Relaxed structures from a DFT study of these cases:
- Mo(C6H6)2 adsorbed on bare cubic TaN(100), distorted
- the reaction Mo(C6H6)2 → Mo(C6H6)* + C6H6* on bare cubic TaN(100), distorted
- the reaction Mo(C6H6)2 → C12H11Mo* + H* (by C-H scission, on the surface's metal atoms) on bare cubic TaN(100), distorted

They can include metastable forms and reference structures, such as a clean host or a free molecule. Learned potentials proposed many of the starting structures, and made any amorphous part.

A slab (C12H12MoN48Ta48), relaxed in r2SCAN+rVV10 with the first 32 atoms held:
121
Lattice="12.4087 0 0 0 12.4087 0 0 0 25" pbc="T T F"
N 0 0 6
N 3.102 0 6
N 6.204 0 6
N 9.306 0 6
Ta 1.551 1.551 6
Ta 4.653 1.551 6
Ta 7.755 1.551 6
Ta 10.858 1.551 6
N 0 3.102 6
N 3.102 3.102 6
N 6.204 3.102 6
N 9.306 3.102 6
Ta 1.551 4.653 6
Ta 4.653 4.653 6
Ta 7.755 4.653 6
Ta 10.858 4.653 6
N 0 6.204 6
N 3.102 6.204 6
N 6.204 6.204 6
N 9.306 6.204 6
Ta 1.551 7.755 6
Ta 4.653 7.755 6
Ta 7.755 7.755 6
Ta 10.858 7.755 6
N 0 9.306 6
N 3.102 9.306 6
N 6.204 9.306 6
N 9.306 9.306 6
Ta 1.551 10.858 6
Ta 4.653 10.858 6
Ta 7.755 10.858 6
Ta 10.858 10.858 6
N 4.614 1.36 8.096
N 10.843 1.389 8.145
N 1.593 1.728 8.094
N 7.77 1.725 8.146
Ta 3.334 3.102 8.142
Ta 9.426 3.126 8.126
N 1.597 4.455 8.092
N 7.744 4.52 8.143
N 4.631 4.835 8.115
N 10.872 4.819 8.122
Ta 9.161 6.205 8.116
N 4.612 7.57 8.099
N 10.876 7.579 8.135
N 1.612 7.939 8.105
N 7.736 7.893 8.098
Ta 9.439 9.273 8.116
N 1.604 10.669 8.103
N 7.77 10.679 8.141
N 10.838 11.008 8.149
N 4.618 11.053 8.1
Ta 9.168 12.407 8.107
Ta 6.304 0.003 8.229
Ta 6.055 3.125 8.207
Ta 12.321 3.094 8.233
Ta 0.169 6.202 8.192
Ta 2.906 6.192 8.161
Ta 3.33 9.312 8.17
Ta 6.055 9.286 8.204
Ta 12.33 9.3 8.23
Ta 0.148 12.398 8.188
Ta 2.891 12.404 8.161
Ta 6.297 6.203 8.309
Ta 7.634 1.444 10.242
Ta 4.77 1.458 10.209
Ta 1.42 1.607 10.21
Ta 10.972 1.657 10.236
Ta 10.975 4.538 10.223
Ta 1.419 4.572 10.21
N 9.371 6.177 10.239
Ta 1.44 7.848 10.223
Ta 11.006 7.857 10.237
Ta 10.989 10.73 10.243
Ta 1.433 10.772 10.222
Ta 4.771 10.952 10.218
Ta 7.627 10.995 10.24
N 9.299 0.003 10.349
N 3.103 3.056 10.279
N 3.078 6.203 10.334
Ta 4.781 7.699 10.29
N 9.327 9.309 10.334
N 3.063 0 10.369
N 9.319 3.103 10.362
Ta 4.801 4.761 10.355
Ta 7.73 7.673 10.398
N 3.134 9.324 10.363
N 6.245 3.095 10.502
Ta 7.591 4.832 10.472
N 12.396 6.204 10.536
N 6.249 9.329 10.515
N 12.365 12.394 10.544
N 6.187 0.009 10.923
N 0.026 3.091 10.884
N 0.031 9.304 10.935
N 6.13 6.31 11.057
H 3.622 3.809 12.12
H 9.068 5.151 12.476
C 8.356 7.254 12.529
H 9.393 7.65 12.609
C 8.237 5.764 12.843
C 4.182 4.388 12.86
H 2.903 6.172 12.891
Mo 5.879 5.771 13.069
H 7.217 9.069 13.064
H 5.701 2.871 13.24
C 7.41 8.033 13.335
C 3.613 5.566 13.44
C 5.223 3.744 13.68
C 7.803 5.348 14.16
H 8.035 4.354 14.527
C 6.781 7.544 14.459
C 4.093 5.922 14.713
C 7.066 6.231 14.955
H 6.091 8.172 15.007
C 4.96 3.722 15.126
H 3.804 6.887 15.115
H 5.179 2.84 15.717
C 4.42 4.833 15.651
H 6.698 5.923 15.922
H 4.171 4.939 16.701

A slab (C12H12MoN48Ta48), relaxed in r2SCAN+rVV10 with the first 32 atoms held:
121
Lattice="12.4087 0 0 0 12.4087 0 0 0 25" pbc="T T F"
N 0 0 6
N 3.102 0 6
N 6.204 0 6
N 9.306 0 6
Ta 1.551 1.551 6
Ta 4.653 1.551 6
Ta 7.755 1.551 6
Ta 10.858 1.551 6
N 0 3.102 6
N 3.102 3.102 6
N 6.204 3.102 6
N 9.306 3.102 6
Ta 1.551 4.653 6
Ta 4.653 4.653 6
Ta 7.755 4.653 6
Ta 10.858 4.653 6
N 0 6.204 6
N 3.102 6.204 6
N 6.204 6.204 6
N 9.306 6.204 6
Ta 1.551 7.755 6
Ta 4.653 7.755 6
Ta 7.755 7.755 6
Ta 10.858 7.755 6
N 0 9.306 6
N 3.102 9.306 6
N 6.204 9.306 6
N 9.306 9.306 6
Ta 1.551 10.858 6
Ta 4.653 10.858 6
Ta 7.755 10.858 6
Ta 10.858 10.858 6
N 7.704 7.963 8.048
Ta 2.929 -0.001 8.11
N 4.632 1.383 8.135
N 10.799 1.361 8.102
N 7.797 1.727 8.108
Ta 3.263 3.111 8.1
N 1.588 4.506 8.12
N 7.838 4.48 8.108
N 10.806 4.846 8.113
Ta 2.969 6.258 8.145
N 4.692 7.591 8.097
N 10.843 7.579 8.103
N 1.51 7.942 8.131
Ta 6.008 9.354 8.101
N 1.548 10.682 8.12
N 7.763 10.661 8.124
N 10.778 11.035 8.107
Ta 0.075 0.013 8.208
N 1.57 1.737 8.157
Ta 6.123 3.109 8.215
Ta 9.524 3.106 8.15
Ta 12.279 3.112 8.178
N 4.63 4.842 8.152
Ta 0.093 6.207 8.224
Ta 6.364 6.208 8.216
Ta 9.123 6.247 8.203
Ta 3.242 9.287 8.155
Ta 9.483 9.287 8.167
Ta 12.24 9.319 8.181
N 4.587 11.032 8.204
Ta 9.078 12.393 8.159
Ta 6.308 12.384 8.258
Ta 10.939 1.47 10.218
Ta 7.632 1.636 10.228
Ta 4.755 1.725 10.24
Ta 7.637 4.54 10.225
Ta 4.799 4.565 10.247
Ta 10.979 4.731 10.228
Ta 1.461 4.769 10.229
Ta 7.795 7.636 10.184
Ta 1.415 7.665 10.234
Ta 10.978 7.671 10.216
Ta 10.973 10.948 10.214
Ta 1.394 10.982 10.216
N 3.045 0.052 10.314
Ta 1.377 1.461 10.252
N 3.099 3.146 10.348
Ta 4.624 7.839 10.271
N 3.013 9.335 10.329
N 9.334 9.306 10.303
Ta 7.606 10.949 10.266
N 9.25 0.018 10.424
N 9.345 3.095 10.367
N 3.111 6.225 10.419
N 6.296 9.233 10.355
N 0.023 3.115 10.549
N 9.32 6.127 10.457
N 6.177 6.201 10.502
N 12.404 9.309 10.53
Ta 4.759 10.803 10.459
N 6.118 0.106 10.57
N 12.369 0.014 10.933
N 12.403 6.2 10.908
N 6.218 3.111 10.957
H 3.733 11.44 11.989
H 8.478 7.249 12.31
Mo 5.967 9.359 12.507
H 3.138 9.169 12.687
H 9.076 9.655 12.678
C 7.784 7.917 12.835
C 4.373 10.968 12.804
C 8.191 9.251 13.149
H 6.306 6.347 13.178
H 5.158 0.531 13.335
C 6.61 7.353 13.427
C 3.737 9.778 13.354
C 4.675 12.051 13.732
C 7.497 9.991 14.136
C 5.957 8.096 14.432
H 7.811 10.995 14.389
C 3.359 9.774 14.732
C 6.419 9.386 14.801
H 5.077 7.691 14.911
C 4.322 11.978 15.04
H 2.795 8.927 15.11
H 5.862 9.95 15.533
C 3.627 10.833 15.548
H 4.547 0.394 15.707
H 3.296 10.825 16.579

A slab (C12H12MoN48Ta48), relaxed in r2SCAN+rVV10 with the first 32 atoms held:
121
Lattice="12.4087 0 0 0 12.4087 0 0 0 25" pbc="T T F"
N 0 0 6
N 3.102 0 6
N 6.204 0 6
N 9.306 0 6
Ta 1.551 1.551 6
Ta 4.653 1.551 6
Ta 7.755 1.551 6
Ta 10.858 1.551 6
N 0 3.102 6
N 3.102 3.102 6
N 6.204 3.102 6
N 9.306 3.102 6
Ta 1.551 4.653 6
Ta 4.653 4.653 6
Ta 7.755 4.653 6
Ta 10.858 4.653 6
N 0 6.204 6
N 3.102 6.204 6
N 6.204 6.204 6
N 9.306 6.204 6
Ta 1.551 7.755 6
Ta 4.653 7.755 6
Ta 7.755 7.755 6
Ta 10.858 7.755 6
N 0 9.306 6
N 3.102 9.306 6
N 6.204 9.306 6
N 9.306 9.306 6
Ta 1.551 10.858 6
Ta 4.653 10.858 6
Ta 7.755 10.858 6
Ta 10.858 10.858 6
N 4.604 1.361 8.101
N 10.828 1.393 8.146
N 1.591 1.745 8.096
N 7.788 1.696 8.135
Ta 9.434 3.136 8.121
N 1.587 4.469 8.092
N 7.735 4.488 8.139
N 4.61 4.826 8.119
N 10.86 4.841 8.13
Ta 9.149 6.184 8.115
N 4.585 7.576 8.097
N 10.825 7.608 8.135
N 7.777 7.924 8.141
N 1.604 7.951 8.11
Ta 9.438 9.355 8.114
N 1.587 10.682 8.099
N 4.613 11.05 8.106
N 10.891 11.035 8.145
Ta 9.181 12.364 8.114
Ta 0.152 0.014 8.201
Ta 2.89 0.006 8.159
Ta 3.322 3.098 8.162
Ta 6.046 3.101 8.19
Ta 12.316 3.103 8.228
Ta 0.147 6.222 8.192
Ta 2.887 6.203 8.162
Ta 6.275 6.19 8.239
Ta 3.313 9.328 8.157
Ta 6.053 9.3 8.198
Ta 12.324 9.311 8.237
N 7.732 10.68 8.157
Ta 6.293 12.397 8.238
Ta 4.769 1.437 10.216
Ta 7.627 1.42 10.237
Ta 1.424 1.62 10.217
Ta 10.976 1.664 10.241
Ta 10.99 4.535 10.227
Ta 1.418 4.585 10.21
Ta 7.626 7.65 10.242
Ta 4.77 7.682 10.229
Ta 1.424 7.851 10.224
Ta 10.982 7.878 10.233
Ta 1.432 10.794 10.221
Ta 10.975 10.75 10.242
Ta 4.768 10.933 10.228
N 3.109 3.078 10.304
N 3.066 6.219 10.338
N 9.302 6.228 10.302
Ta 7.627 10.967 10.255
N 9.303 0 10.357
N 9.312 3.113 10.352
Ta 4.835 4.799 10.36
Ta 7.623 4.784 10.359
N 3.136 9.299 10.359
N 9.305 9.305 10.353
N 3.055 12.405 10.381
N 6.227 3.063 10.47
N 12.371 6.216 10.537
N 12.367 0.001 10.558
N 6.233 9.317 10.557
N 0.026 3.101 10.9
N 0.019 9.319 10.916
N 6.184 12.403 10.933
N 6.204 6.321 11.13
H 3.626 4.243 12.022
H 9.497 5.237 12.471
C 4.272 4.665 12.817
H 8.594 7.533 12.777
Mo 6.416 5.348 13.03
H 3.226 6.581 12.95
H 5.301 2.775 13.191
C 8.688 5.409 13.168
C 8.233 6.721 13.41
C 3.635 5.762 13.535
C 4.935 3.682 13.672
H 8.555 3.322 13.787
C 8.188 4.324 13.961
C 7.161 6.962 14.314
H 6.749 7.955 14.432
C 3.396 5.699 14.88
C 4.509 3.57 15.037
C 7.353 4.625 15.06
C 6.779 5.895 15.195
H 2.869 6.513 15.364
H 4.801 2.689 15.599
C 3.772 4.551 15.633
H 6.99 3.822 15.686
H 6.001 6.05 15.93
H 3.469 4.462 16.669

A slab (C12H12MoN48Ta48), relaxed in r2SCAN+rVV10 with the first 32 atoms held:
121
Lattice="12.4087 0 0 0 12.4087 0 0 0 25" pbc="T T F"
N 0 0 6
N 3.102 0 6
N 6.204 0 6
N 9.306 0 6
Ta 1.551 1.551 6
Ta 4.653 1.551 6
Ta 7.755 1.551 6
Ta 10.858 1.551 6
N 0 3.102 6
N 3.102 3.102 6
N 6.204 3.102 6
N 9.306 3.102 6
Ta 1.551 4.653 6
Ta 4.653 4.653 6
Ta 7.755 4.653 6
Ta 10.858 4.653 6
N 0 6.204 6
N 3.102 6.204 6
N 6.204 6.204 6
N 9.306 6.204 6
Ta 1.551 7.755 6
Ta 4.653 7.755 6
Ta 7.755 7.755 6
Ta 10.858 7.755 6
N 0 9.306 6
N 3.102 9.306 6
N 6.204 9.306 6
N 9.306 9.306 6
Ta 1.551 10.858 6
Ta 4.653 10.858 6
Ta 7.755 10.858 6
Ta 10.858 10.858 6
Ta 9.149 0.011 8.115
N 4.602 1.359 8.106
N 10.848 1.383 8.146
N 1.609 1.732 8.105
Ta 9.457 3.103 8.123
N 1.609 4.471 8.105
N 4.599 4.842 8.106
N 10.849 4.821 8.147
Ta 9.149 6.191 8.115
N 4.605 7.584 8.109
N 10.84 7.568 8.13
N 7.765 7.922 8.12
N 1.541 7.959 8.107
Ta 9.46 9.307 8.102
N 1.54 10.655 8.105
N 7.764 10.69 8.124
N 4.607 11.029 8.11
N 10.843 11.045 8.128
Ta 0.135 0.003 8.225
Ta 6.286 0.001 8.229
N 7.761 1.729 8.15
Ta 3.325 3.1 8.157
Ta 6.064 3.101 8.191
Ta 12.328 3.102 8.228
N 7.76 4.473 8.152
Ta 0.135 6.202 8.225
Ta 2.898 6.224 8.151
Ta 6.284 6.2 8.225
Ta 3.287 9.307 8.157
Ta 6.053 9.307 8.189
Ta 2.9 12.388 8.151
Ta 12.255 9.306 8.278
Ta 4.761 1.464 10.228
Ta 1.434 1.612 10.227
Ta 10.979 1.66 10.247
Ta 10.979 4.544 10.247
Ta 1.434 4.589 10.226
Ta 4.763 4.745 10.229
Ta 7.627 7.635 10.229
Ta 1.492 7.694 10.207
Ta 4.779 7.667 10.225
Ta 10.948 7.867 10.25
Ta 10.944 10.741 10.249
Ta 1.495 10.918 10.206
Ta 4.777 10.944 10.227
Ta 7.628 10.977 10.238
N 9.289 0.012 10.336
Ta 7.616 1.443 10.251
N 3.128 3.102 10.349
N 9.31 3.102 10.348
Ta 7.615 4.762 10.252
N 9.289 6.195 10.343
N 3.147 9.306 10.333
N 9.273 9.304 10.256
N 3.071 0.022 10.426
N 3.071 6.182 10.424
N 6.218 9.306 10.516
N 12.364 0.002 10.605
N 6.222 3.103 10.551
N 12.366 6.199 10.604
N 0.151 9.305 10.602
N 6.183 0.007 10.949
N 0.03 3.101 10.902
N 6.187 6.201 10.955
C 10.727 8.482 13.02
C 10.925 9.911 13.006
H 11.932 10.312 13.026
C 9.796 10.784 13.045
H 11.586 7.821 13.097
C 9.402 7.952 13.125
C 8.475 10.243 13.116
H 9.941 11.859 13.058
H 9.257 6.878 13.175
C 8.284 8.827 13.167
H 7.626 10.91 13.236
H 7.283 8.423 13.28
Mo 9.712 9.399 14.832
H 12.116 10.428 16.441
H 11.838 7.945 16.509
C 11.126 9.996 16.531
H 10.108 11.914 16.54
C 10.969 8.59 16.566
C 9.989 10.838 16.586
H 9.549 6.95 16.668
C 9.672 8.026 16.659
C 8.536 8.869 16.727
C 8.693 10.276 16.69
H 7.823 10.92 16.727
H 7.545 8.437 16.786

A slab (C12H12MoN48Ta48), relaxed in r2SCAN+rVV10 with the first 32 atoms held:
121
Lattice="12.4087 0 0 0 12.4087 0 0 0 25" pbc="T T F"
N 0 0 6
N 3.102 0 6
N 6.204 0 6
N 9.306 0 6
Ta 1.551 1.551 6
Ta 4.653 1.551 6
Ta 7.755 1.551 6
Ta 10.858 1.551 6
N 0 3.102 6
N 3.102 3.102 6
N 6.204 3.102 6
N 9.306 3.102 6
Ta 1.551 4.653 6
Ta 4.653 4.653 6
Ta 7.755 4.653 6
Ta 10.858 4.653 6
N 0 6.204 6
N 3.102 6.204 6
N 6.204 6.204 6
N 9.306 6.204 6
Ta 1.551 7.755 6
Ta 4.653 7.755 6
Ta 7.755 7.755 6
Ta 10.858 7.755 6
N 0 9.306 6
N 3.102 9.306 6
N 6.204 9.306 6
N 9.306 9.306 6
Ta 1.551 10.858 6
Ta 4.653 10.858 6
Ta 7.755 10.858 6
Ta 10.858 10.858 6
Ta 9.16 0 8.129
N 4.606 1.363 8.104
N 10.855 1.387 8.142
N 1.61 1.735 8.109
Ta 3.328 3.109 8.148
Ta 9.462 3.111 8.118
N 1.613 4.476 8.108
N 7.766 4.486 8.142
N 4.63 4.85 8.11
Ta 2.913 6.223 8.14
Ta 9.157 6.211 8.129
N 4.633 7.57 8.112
N 10.867 7.582 8.117
N 7.765 7.918 8.11
N 1.549 7.955 8.111
Ta 3.299 9.293 8.147
Ta 9.474 9.306 8.083
N 1.556 10.652 8.112
N 7.761 10.694 8.113
N 4.616 11.023 8.118
N 10.857 11.028 8.115
Ta 2.904 12.391 8.145
Ta 6.295 0.003 8.231
N 7.775 1.727 8.151
Ta 6.071 3.102 8.198
Ta 12.329 3.11 8.226
N 10.858 4.827 8.152
Ta 0.141 6.21 8.237
Ta 6.071 9.295 8.197
Ta 0.134 12.4 8.236
Ta 6.318 6.219 8.269
Ta 12.259 9.313 8.3
Ta 4.774 1.481 10.226
Ta 1.445 1.621 10.224
Ta 10.986 1.67 10.243
Ta 1.446 4.611 10.226
Ta 10.988 4.554 10.249
Ta 4.76 4.716 10.22
Ta 7.649 4.769 10.241
Ta 1.49 7.711 10.209
Ta 4.764 7.703 10.217
N 9.256 9.324 10.189
Ta 1.498 10.933 10.207
Ta 4.791 10.977 10.23
N 9.308 0.037 10.34
Ta 7.628 1.453 10.253
N 9.32 3.111 10.346
N 9.319 6.182 10.326
Ta 7.683 7.696 10.32
Ta 10.935 7.879 10.284
N 3.155 9.32 10.327
Ta 10.928 10.748 10.347
Ta 7.661 10.977 10.26
N 3.082 0.032 10.417
N 3.139 3.109 10.357
N 3.075 6.195 10.413
N 6.191 9.33 10.477
N 12.369 0.015 10.594
N 6.238 3.112 10.557
N 12.37 6.211 10.607
N 0.167 9.324 10.607
N 6.17 6.202 10.835
N 0.047 3.112 10.883
N 6.19 0.028 10.954
C 8.277 8.202 12.624
C 10.383 10.302 12.609
C 9.709 7.851 12.781
C 10.719 8.851 12.772
H 9.982 6.805 12.876
H 11.757 8.574 12.926
C 7.954 9.628 12.867
C 8.952 10.63 12.852
H 6.918 9.904 13.025
H 8.677 11.667 13.02
H 7.591 7.499 13.1
H 11.077 10.972 13.123
Mo 9.379 9.195 14.576
H 7.623 7.39 16.223
C 8.397 8.148 16.236
H 10.053 6.727 16.267
C 9.779 7.774 16.321
H 11.819 8.455 16.285
C 10.777 8.751 16.329
C 10.434 10.143 16.26
H 11.207 10.9 16.267
C 8.057 9.532 16.405
H 7.015 9.829 16.42
C 9.056 10.508 16.419
H 8.781 11.556 16.438

A slab (C12H12MoN48Ta48), relaxed in r2SCAN+rVV10 with the first 32 atoms held:
121
Lattice="12.4087 0 0 0 12.4087 0 0 0 25" pbc="T T F"
N 0 0 6
N 3.102 0 6
N 6.204 0 6
N 9.306 0 6
Ta 1.551 1.551 6
Ta 4.653 1.551 6
Ta 7.755 1.551 6
Ta 10.858 1.551 6
N 0 3.102 6
N 3.102 3.102 6
N 6.204 3.102 6
N 9.306 3.102 6
Ta 1.551 4.653 6
Ta 4.653 4.653 6
Ta 7.755 4.653 6
Ta 10.858 4.653 6
N 0 6.204 6
N 3.102 6.204 6
N 6.204 6.204 6
N 9.306 6.204 6
Ta 1.551 7.755 6
Ta 4.653 7.755 6
Ta 7.755 7.755 6
Ta 10.858 7.755 6
N 0 9.306 6
N 3.102 9.306 6
N 6.204 9.306 6
N 9.306 9.306 6
Ta 1.551 10.858 6
Ta 4.653 10.858 6
Ta 7.755 10.858 6
Ta 10.858 10.858 6
N 1.598 4.471 8.033
Ta 0.217 0.01 8.137
Ta 6.375 0.006 8.112
N 4.688 1.383 8.136
N 10.931 1.39 8.117
N 7.756 1.731 8.132
N 1.54 1.757 8.105
Ta 6.062 3.134 8.135
Ta 12.25 3.15 8.146
N 7.78 4.482 8.138
N 4.626 4.821 8.092
N 10.839 4.86 8.102
Ta 6.349 6.188 8.122
N 10.864 7.556 8.098
N 1.489 7.931 8.11
Ta 6.036 9.302 8.126
Ta 12.198 9.305 8.149
N 1.503 10.671 8.114
N 7.752 10.688 8.133
N 4.672 11.04 8.144
N 10.907 11.054 8.099
Ta 2.973 0.003 8.205
Ta 9.229 0.01 8.227
Ta 9.458 3.104 8.218
Ta 0.197 6.169 8.152
Ta 2.962 6.21 8.221
N 4.674 7.592 8.164
N 7.737 7.926 8.15
Ta 3.189 9.307 8.225
Ta 9.444 9.306 8.193
Ta 3.242 3.125 8.29
Ta 9.141 6.214 8.272
Ta 7.874 1.449 10.231
Ta 1.629 1.494 10.202
Ta 10.755 1.517 10.219
Ta 4.562 1.627 10.223
Ta 10.807 4.623 10.191
Ta 1.669 7.84 10.218
Ta 10.818 7.783 10.184
Ta 1.668 10.781 10.23
Ta 4.541 10.754 10.243
Ta 10.772 10.929 10.208
Ta 7.884 10.97 10.226
N 6.242 3.073 10.307
Ta 4.576 4.539 10.344
Ta 7.894 4.743 10.331
N 6.125 6.175 10.27
N 0.01 6.26 10.347
Ta 7.84 7.662 10.348
Ta 4.535 7.86 10.322
N 6.214 9.346 10.331
N 6.22 0 10.357
N 12.373 3.054 10.376
Ta 1.552 4.657 10.351
N 12.386 9.332 10.402
N 0.029 12.387 10.394
N 3.107 6.214 10.48
N 9.283 9.319 10.534
N 2.991 3.058 10.598
N 9.279 3.105 10.601
N 9.458 6.216 10.622
N 3.144 12.393 10.594
N 9.349 0.004 10.854
N 3.082 9.318 10.918
H 1.335 4.745 12.11
Mo 6.347 6.306 12.331
C 4.733 4.482 12.629
H 6.198 2.894 12.701
H 8.568 8.484 12.679
H 3.142 5.893 12.968
C 7.863 7.791 13.135
H 6.213 9.207 13.131
C 5.324 3.317 13.185
H 9.246 6.121 13.186
C 3.631 5.004 13.341
C 8.274 6.478 13.495
C 6.544 8.229 13.455
C 4.852 2.724 14.349
C 7.416 5.648 14.265
C 5.704 7.404 14.26
C 3.149 4.416 14.506
H 7.72 4.644 14.526
H 4.705 7.73 14.512
H 5.339 1.838 14.741
C 6.164 6.144 14.679
C 3.754 3.273 15.011
H 2.291 4.847 15.009
H 5.496 5.489 15.22
H 3.379 2.81 15.917

A slab (C12H12MoN48Ta48), relaxed in r2SCAN+rVV10 with the first 32 atoms held:
121
Lattice="12.4087 0 0 0 12.4087 0 0 0 25" pbc="T T F"
N 0 0 6
N 3.102 0 6
N 6.204 0 6
N 9.306 0 6
Ta 1.551 1.551 6
Ta 4.653 1.551 6
Ta 7.755 1.551 6
Ta 10.858 1.551 6
N 0 3.102 6
N 3.102 3.102 6
N 6.204 3.102 6
N 9.306 3.102 6
Ta 1.551 4.653 6
Ta 4.653 4.653 6
Ta 7.755 4.653 6
Ta 10.858 4.653 6
N 0 6.204 6
N 3.102 6.204 6
N 6.204 6.204 6
N 9.306 6.204 6
Ta 1.551 7.755 6
Ta 4.653 7.755 6
Ta 7.755 7.755 6
Ta 10.858 7.755 6
N 0 9.306 6
N 3.102 9.306 6
N 6.204 9.306 6
N 9.306 9.306 6
Ta 1.551 10.858 6
Ta 4.653 10.858 6
Ta 7.755 10.858 6
Ta 10.858 10.858 6
N 4.6 1.406 8.104
N 10.833 1.382 8.097
N 1.584 1.75 8.147
N 7.778 1.735 8.128
Ta 3.287 3.144 8.098
N 1.594 4.515 8.141
N 7.793 4.454 8.149
N 4.714 4.824 8.115
N 10.827 4.82 8.098
Ta 6.455 6.209 8.071
Ta 9.12 6.207 8.127
N 10.84 7.574 8.084
N 1.579 7.903 8.147
Ta 3.297 9.256 8.134
Ta 9.484 9.276 8.146
N 1.602 10.645 8.13
N 7.802 10.679 8.114
N 4.592 11.013 8.091
N 10.809 11.013 8.101
Ta 2.918 0.002 8.15
Ta 9.133 0.007 8.157
Ta 6.054 3.113 8.216
Ta 9.495 3.095 8.162
Ta 12.268 3.11 8.191
Ta 0.095 6.212 8.217
Ta 3.061 6.209 8.196
N 4.751 7.584 8.167
N 7.786 7.922 8.203
Ta 6.08 9.311 8.157
Ta 12.286 9.296 8.186
Ta 0.082 12.399 8.195
Ta 6.291 12.407 8.2
Ta 1.385 1.392 10.243
Ta 4.835 1.371 10.225
Ta 7.665 1.412 10.238
Ta 10.968 1.453 10.219
Ta 10.993 4.733 10.209
Ta 1.376 4.814 10.245
N 6.323 6.354 10.223
Ta 10.953 7.69 10.213
Ta 1.445 10.931 10.225
Ta 4.777 10.973 10.199
Ta 7.65 10.952 10.23
Ta 10.992 10.951 10.217
N 9.317 3.114 10.346
Ta 7.699 4.675 10.338
N 9.315 6.189 10.29
Ta 1.403 7.671 10.254
Ta 4.646 7.716 10.316
N 3.131 9.308 10.348
N 6.217 9.294 10.345
N 9.357 9.339 10.283
N 3.064 3.033 10.395
N 3.035 6.199 10.446
N 3.08 12.407 10.44
N 6.238 3.024 10.473
N 0.04 3.09 10.53
Ta 4.794 4.762 10.46
N 9.311 12.39 10.462
N 0.027 9.313 10.564
Ta 7.868 7.86 10.833
N 12.395 12.382 10.947
N 12.367 6.227 10.966
N 6.238 12.377 10.996
H 3.156 3.148 11.411
Mo 6.202 6.143 12.295
C 4.591 4.565 12.618
C 8.945 7.831 12.757
C 7.915 8.872 12.784
H 6.138 3.064 12.904
H 3.077 6.105 12.875
H 9.988 8.112 12.903
H 8.204 9.91 12.941
H 9.219 5.702 13.134
C 8.506 6.516 13.228
H 5.793 9.142 13.183
C 6.606 8.426 13.256
C 5.465 3.749 13.407
C 3.759 5.438 13.391
C 7.461 6.361 14.174
C 6.457 7.362 14.187
C 5.402 3.705 14.803
C 3.701 5.388 14.785
H 7.407 5.492 14.815
H 5.598 7.3 14.841
H 6.059 3.03 15.34
H 3.014 6.043 15.309
C 4.517 4.517 15.5
H 4.464 4.474 16.581

A slab (C12H12MoN48Ta48), relaxed in r2SCAN+rVV10 with the first 32 atoms held:
121
Lattice="12.4087 0 0 0 12.4087 0 0 0 25" pbc="T T F"
N 0 0 6
N 3.102 0 6
N 6.204 0 6
N 9.306 0 6
Ta 1.551 1.551 6
Ta 4.653 1.551 6
Ta 7.755 1.551 6
Ta 10.858 1.551 6
N 0 3.102 6
N 3.102 3.102 6
N 6.204 3.102 6
N 9.306 3.102 6
Ta 1.551 4.653 6
Ta 4.653 4.653 6
Ta 7.755 4.653 6
Ta 10.858 4.653 6
N 0 6.204 6
N 3.102 6.204 6
N 6.204 6.204 6
N 9.306 6.204 6
Ta 1.551 7.755 6
Ta 4.653 7.755 6
Ta 7.755 7.755 6
Ta 10.858 7.755 6
N 0 9.306 6
N 3.102 9.306 6
N 6.204 9.306 6
N 9.306 9.306 6
Ta 1.551 10.858 6
Ta 4.653 10.858 6
Ta 7.755 10.858 6
Ta 10.858 10.858 6
Ta 2.923 0.019 8.141
Ta 9.155 0.017 8.141
N 4.635 1.386 8.118
N 10.877 1.394 8.091
N 7.76 1.731 8.109
N 1.577 1.758 8.125
Ta 3.31 3.114 8.137
Ta 9.488 3.108 8.075
N 1.571 4.462 8.118
N 7.77 4.5 8.102
N 4.636 4.845 8.116
N 10.88 4.826 8.104
Ta 2.928 6.198 8.135
Ta 9.152 6.208 8.133
N 4.644 7.578 8.117
N 1.592 7.947 8.121
Ta 3.322 9.316 8.124
Ta 9.472 9.309 8.128
N 1.587 10.677 8.116
N 10.866 11.033 8.15
N 4.636 11.055 8.116
Ta 0.137 0.016 8.241
Ta 6.083 3.12 8.198
Ta 0.141 6.202 8.249
N 10.869 7.588 8.155
N 7.769 7.921 8.156
Ta 6.088 9.319 8.187
Ta 12.28 9.307 8.249
N 7.781 10.705 8.158
Ta 6.32 0.017 8.256
Ta 12.27 3.102 8.302
Ta 6.325 6.193 8.279
Ta 1.496 1.501 10.211
Ta 4.771 1.465 10.221
N 9.266 3.096 10.177
Ta 1.496 4.708 10.209
Ta 4.754 4.724 10.217
Ta 1.501 7.733 10.215
Ta 4.752 7.7 10.214
N 9.259 9.305 10.209
Ta 1.51 10.878 10.209
Ta 4.758 10.927 10.215
N 9.34 0.006 10.31
Ta 7.71 1.48 10.278
N 3.155 3.102 10.326
Ta 10.918 4.537 10.307
Ta 7.7 4.706 10.338
N 9.335 6.199 10.294
Ta 7.657 7.644 10.315
Ta 10.996 7.829 10.338
N 3.161 9.31 10.345
Ta 10.996 10.777 10.335
Ta 7.647 10.961 10.32
Ta 10.93 1.642 10.36
N 3.093 0.002 10.453
N 6.175 3.098 10.475
N 3.089 6.209 10.453
N 6.193 9.308 10.485
N 0.172 3.103 10.616
N 12.373 6.205 10.632
N 12.383 12.398 10.62
N 0.16 9.308 10.65
N 6.176 6.205 10.811
N 6.192 0.004 10.859
Mo 9.299 9.31 12.175
C 10.366 2.063 12.533
C 8.281 4.206 12.522
C 10.681 3.5 12.737
C 9.733 4.487 12.697
C 8.917 1.79 12.753
C 7.975 2.779 12.775
H 10.023 5.506 12.938
H 8.626 0.783 13.038
H 11.694 3.758 13.033
H 10.999 1.413 13.145
H 6.959 2.525 13.064
H 7.661 4.87 13.132
H 11.825 9.795 13.786
H 11.018 7.439 13.94
C 10.767 9.592 13.88
C 9.835 10.673 13.931
H 10.191 11.693 13.887
H 8.561 6.967 14.009
C 8.92 7.987 14.001
C 10.306 8.254 13.964
H 6.925 8.864 14.032
C 7.986 9.067 14.029
C 8.452 10.403 14.034
H 7.74 11.217 14.048
